crystal; space group; system; method; work function [eV]
(1 0 1) Ni2Al5Ge surface; P21/m; spin-restricted; r²SCAN; 4.40
(1 1 0) Nb10O23 surface; C2/m; -; r²SCAN; 3.90
(1 0 3) CaNi2Ga2 surface; I4/mmm; -; r²SCAN; 3.87
(0001) TlHf2BTe2 surface; P-3m1; -; r2SCAN+rVV10; 2.87
(11-20) MgRh2Ge2 surface; P-3m1; -; r²SCAN; 4.29
Hf5Ru8In5; I4/m; (210) surface; r²SCAN; 4.07
(0001) Bi2S surface; P-3m1; differently terminated; r2SCAN+rVV10; 4.42
RuIr2Zn9; P63/mmc; (10-10) surface; r²SCAN; 4.63